We ran DFT-r2SCAN on orthorhombic Si2Ge3C in Imm2 (at p = 5 GPa) and found that its density of states within about 0.2 eV of the Fermi energy is 0.026 states/eV per atom.
When tetragonal MgYZn2Ga in I-4m2 is calculated with DFT (LDA), the density of states within about 0.2 eV of the Fermi energy is 0.452 states/eV per atom.
When tetragonal Hf2NbC2N in I4mm (at the lattice parameters of Hf2ZrC2N) is calculated with EV93, the density of states within about 0.2 eV of the Fermi energy is 0.297 states/eV per atom, the directionally averaged bare plasma frequency is 5.644 eV, the ωp (basal plane) is 6.308 eV, the free-carrier plasma energy in the c direction is 3.999 eV, the bulk resistivity × MFP, directional mean is 11.14 10⁻¹⁶ Ω m² and the resistivity–mean free path product in the basal plane is 9.364 10⁻¹⁶ Ω m².
We ran DFT-PBEsol on SrAu2Si2 in I4/mmm and found that its density of states within about 0.2 eV of the Fermi energy is 0.308 states/eV per atom.
We ran LDA (VWN) on rock-salt TaC in Fm-3m ((110) biaxial strain, ε = -0.5%) and found that its density of states within about 0.2 eV of the Fermi energy is 0.315 states/eV per atom and its Fermi-surface average of vF is 9.413 10⁵ m/s.
When rhombohedral Sc2SiS in R-3m is calculated with DFT-HSE06, the density of states within about 0.2 eV of the Fermi energy is 0.192 states/eV per atom and the Fermi-surface average of vF is 6.173 10⁵ m/s.
When tetragonal ScAuAg2 in I4/mmm is calculated with MS-B86bl, the density of states within about 0.2 eV of the Fermi energy is 0.355 states/eV per atom and the Fermi-surface average of vF is 6.082 10⁵ m/s.
We ran optB88-vdW on rhombohedral InGaPSb in R3m (uniaxially strained by +2.4% along [0001]) and found that its density of states within about 0.2 eV of the Fermi energy is 0.108 states/eV per atom and its axial stress under uniaxial loading (tensile positive) is 1.906 GPa.
When trigonal Sc2B in P-3m1 is calculated with HISS, the density of states within about 0.2 eV of the Fermi energy is 0.534 states/eV per atom and the Fermi-surface average of vF is 3.599 10⁵ m/s.
When Ga2Al2P3Sb in R3m (on the lattice of Ga2Al2P3As) is calculated with rev-vdW-DF2, the density of states within about 0.2 eV of the Fermi energy is 0.031 states/eV per atom.
When hexagonal NbCoP in P-62m is calculated with DFT-PBEsol, the density of states within about 0.2 eV of the Fermi energy is 0.787 states/eV per atom, the isotropic shear modulus μ (Hill approximation) is 124.0 GPa, the VRH-averaged elastic modulus E is 319.5 GPa, the elastic tensor component C11 is 406.2 GPa, the elastic tensor component C12 is 174.1 GPa and the elastic tensor component C13 is 183.2 GPa.
When hexagonal HfPd2Si in P6_3/mmc is calculated with DFT (LDA), the density of states within about 0.2 eV of the Fermi energy is 0.644 states/eV per atom.
We ran vdW-DF-cx on cubic Rh2CuPb in Fm-3m and found that its density of states within about 0.2 eV of the Fermi energy is 0.403 states/eV per atom and its Fermi-surface average of vF is 5.036 10⁵ m/s.
We ran DFT-PBEsol on rhombohedral BaAu2Ga in R-3m and found that its density of states within about 0.2 eV of the Fermi energy is 0.465 states/eV per atom, its Fermi-surface average of vF is 6.923 10⁵ m/s, its isotropic shear modulus μ (Hill approximation) is 20.12 GPa, its VRH-averaged elastic modulus E is 54.22 GPa, its elastic tensor component C11 is 101.3 GPa and its elastic tensor component C12 is 53.36 GPa.
When NiSi2 in Fm-3m (+2.25% shear strain between [110] and [001]) is calculated with mBEEF, the density of states within about 0.2 eV of the Fermi energy is 0.280 states/eV per atom, the Fermi-surface average of vF is 6.592 10⁵ m/s, the elastic strain energy is 1.172 meV per atom and the shear component of the stress tensor is 1.351 GPa.
When Y5SbP4 in Immm (+6.75% shear strain between [010] and [001]) is calculated with rev-vdW-DF2, the density of states within about 0.2 eV of the Fermi energy is 0.137 states/eV per atom.
When tetragonal Ti4IrAg in P4/mmm (at p = 8 GPa) is calculated with PBEsol+SOC, the density of states within about 0.2 eV of the Fermi energy is 0.525 states/eV per atom.
When tetragonal ZrNi6Al in P4/mmm is calculated with r²SCAN+SOC, the density of states within about 0.2 eV of the Fermi energy is 0.713 states/eV per atom.
When TiRh2 in Cmmm (-0.5% biaxial strain in the (001) plane) is calculated with DFT-PBEsol, the density of states within about 0.2 eV of the Fermi energy is 0.694 states/eV per atom, the elastic strain energy is 0.759 meV per atom and the average in-plane stress (σxx + σyy)/2 (tensile > 0) is -1.777 GPa.
When tetragonal ZrAg2 in I4/mmm (at the lattice parameters of YAg2) is calculated with LDA (VWN), the density of states within about 0.2 eV of the Fermi energy is 0.643 states/eV per atom and the Fermi-surface average of vF is 2.147 10⁵ m/s.
We ran DFT (LDA) on cubic NbIrTiAl in F-43m (remark: not the ground state) and found that its density of states within about 0.2 eV of the Fermi energy is 1.372 states/eV per atom, its Fermi-surface average of vF is 2.495 10⁵ m/s, its electron spin polarization in an energy window around EF is 7.46 % and its maximum atom-resolved spin moment is 0.737 μ_B.
We ran DFT-r2SCAN on orthorhombic PtBiTe in Pmn2_1 (uniaxially strained by +2.4% along [001]) and found that its density of states within about 0.2 eV of the Fermi energy is 0.522 states/eV per atom, its elastic strain energy is 4.532 meV per atom and its axial stress under uniaxial loading (tensile positive) is 2.228 GPa.
We ran WC on trigonal Au2Al3 in P-3m1 (at the lattice parameters of Pt2Al3) and found that its density of states within about 0.2 eV of the Fermi energy is 0.239 states/eV per atom.
When ScNi4Pb in Cmmm (on the lattice of ScNi4Ga) is calculated with optB86b-vdW, the density of states within about 0.2 eV of the Fermi energy is 0.747 states/eV per atom.
We ran r²SCAN+rVV10 on Mo2GaC MAX phase ((0001) biaxial strain, ε = +1%) and found that its density of states within about 0.2 eV of the Fermi energy is 0.539 states/eV per atom, its elastic strain energy is 1.665 meV per atom and its average in-plane stress (σxx + σyy)/2 (tensile > 0) is 2.003 GPa.
We ran DFT-PBEsol on MgTiZr2C in P4/mmm (on the lattice of MgScZr2C) and found that its density of states within about 0.2 eV of the Fermi energy is 0.619 states/eV per atom, its directionally averaged bare plasma frequency is 3.396 eV, its ωp (basal plane) is 3.352 eV, its free-carrier plasma energy in the c direction is 3.482 eV, its bulk resistivity × MFP, directional mean is 15.98 10⁻¹⁶ Ω m² and its resistivity–mean free path product in the basal plane is 17.04 10⁻¹⁶ Ω m².
We ran TM on tetragonal W2MoNi in P4/mmm and found that its density of states within about 0.2 eV of the Fermi energy is 0.818 states/eV per atom and its Fermi-surface average of vF is 5.149 10⁵ m/s.
When tetragonal Cd3BeN2O in P4/mmm (at the lattice parameters of Ca3BeN2O) is calculated with DFT-HSE06, the density of states within about 0.2 eV of the Fermi energy is 0.070 states/eV per atom.
When cubic AgCu7 in Fm-3m is calculated with DFT-HSE06, the density of states within about 0.2 eV of the Fermi energy is 0.245 states/eV per atom.
When orthorhombic Ta3Mn in Cmmm is calculated with DFT-r2SCAN, the density of states within about 0.2 eV of the Fermi energy is 0.770 states/eV per atom and the Fermi-surface average of vF is 4.815 10⁵ m/s.
We ran vdW-DF3-opt1 on tetragonal Cr4Ga in I4/m and found that its density of states within about 0.2 eV of the Fermi energy is 0.713 states/eV per atom.
When Ni2CuIn in P4/mmm is calculated with vdW-DF-cx, the density of states within about 0.2 eV of the Fermi energy is 0.354 states/eV per atom and the Fermi-surface average of vF is 4.149 10⁵ m/s.